We ran HSE06 hybrid DFT on BaPt2Zn4 (space group I4/mmm) and found that its theoretical band-gap energy is 0.0 eV.
When W7Ru (space group C2/m) is calculated with HSE06 hybrid DFT, the theoretical band-gap energy is 0.0 eV.